According to r2SCAN meta-GGA, Li2ZnGe [F-43m] has an average electronic dielectric constant of 21.67.